When Hf8GeSi7 in Pm is calculated with r²SCAN, the E_form is -0.83 eV/atom. When the (0001) surface of HgO6TeTi in P312, trigonal (on: cation) is calculated with r²SCAN, the energy change upon H2O adsorption on a metal or metalloid ion is -1.07 eV, the energy change upon NH3 adsorption on a metal or metalloid ion is -1.60 eV and the E_ads(H2O) − E_ads(NH3) on a metal or metalloid ion is 0.53 eV. We ran r²SCAN on CsPt4Te2 in Cmmm, orthorhombic and found that its mass per unit volume is 11.20 g/cm3, its decomposition energy (negative if stable) is 164 meV atom⁻¹, its cohesive energy (E_coh) is 4.31 eV/atom and its D(E_F) is 0.90 per eV per atom. In the lab, BaB2O4 (R3c) shows a density of 3.84 g/cm³ (β, single crystal, at 273 or 293 K). We ran r2SCAN+rVV10 on β-BBO (barium borate) and found that its mass per unit volume is 3.92 g/cm3, its decomposition energy (negative if stable) is 23 meV atom⁻¹ and its cohesive energy (E_coh) is 6.67 eV/atom. We ran r2SCAN+rVV10 on the (31-42) surface of Br12FeZr6 in R-3, rhombohedral and found that its γ_surf is 0.22 J/m². We ran G0W0@r2SCAN on Ba2O7Ra2 in P2/m, monoclinic and found that its calculated electronic energy gap E_g in the G0W0 approximation is 4.32 eV. When Pr2S7Si2 in P21/c, monoclinic is calculated with r²SCAN, the V/N is 24.8 Å^3/atom. When the (001) surface of Re5Al8 in I4/mmm (slab: large) is calculated with r²SCAN, the r²SCAN ΔE_ads(F) is -2.11 eV.